DFT results

amorphous form of InGaZnO4, In atom (neighbours O at 2.08, 2.22, 2.23 and 2.36 Å; H at 1.72 Å; nearest metal Zn at 2.93 Å; 1.72 Å from the defect) at an O vacancy holding two H (charge 0; as two H on metals; the missing O was bonded to 1 In and 2 Ga; nearest metals Ga at 2.0 Å, Ga at 2.0 Å, In at 2.4 Å, Zn at 2.9 Å and Zn at 3.0 Å) by HSE06 ΔSCF on r2SCAN geometries (remark: not checked against measurements; a learned potential made the glass) => In 3d BE shift vs. mean In BE of the defect-free film 0.06 eV